Computed values

When perovskite SrTiO3 with 2 Y for Sr and 1 Sr vacancy in 8 formula units (lowest arrangement found, stress-free, space group Pmm2, pseudocubic axes a ≤ b ≤ c) is calculated with PBEsol (remark: the same calculation in PBEsol on the r2SCAN+rVV10 structure missed its lab check), the optical relative permittivity parallel to a is 6.00, the clamped-ion permittivity along the b axis is 6.02 and the high-frequency dielectric constant along c is 5.13.
We ran r²SCAN on a substitutional chlorine impurity (Cl_O) in an amorphous oxide of In and Zn in the atomic ratio 2:1 (at the oxygen site with four indium nearest neighbours at 2.13, 2.17, 2.18 and 2.24 Å prior to defect formation) (remark: a learned potential made the glass; not checked against measurements; one site in one model) and found that its reaction energy for filling the oxygen vacancy with ½Cl2 (charge state +2 → +1, Fermi level at the CBM, negative if favorable) is -0.52 eV.
When hafnium-site technetium in monoclinic hafnium(IV) oxide [P21/c] (total magnetic moment 0 μB for q = -3 and 1 μB for q = -4, metastable configuration at q = -3) is calculated with DD-r2SCAN (remark: one charge is never the lowest (negative U); a lower electronic state was found; the host also self-traps holes; such barriers missed their lab check, and real ones can be far lower), the Marcus barrier height for hole trapping at the defect with charge -4 is 2.41 eV.
When aqueous In-N scission with HCl as the etching species (InCl2(H2O)-NH2 cluster for InN) (reactants plus 3 explicit H2O, preformed etchant complex conc. 1 M, incoming group attaches to the metal first) is calculated with PBE0-D3(BJ)/SMD//B3LYP-D4 (remark: this method missed its lab check; the change with temperature is unreliable; the metal has fewer neighbors than in many solids, so may react far more easily than its film; the metal may hold too few waters; ωB97M-V's barriers on metals are below measured ones), the decadic logarithm of the Eyring–Polanyi rate per bond in s⁻¹ at 80 °C with the pre-formed etchant complex at 1 mol dm⁻³ is 5.8.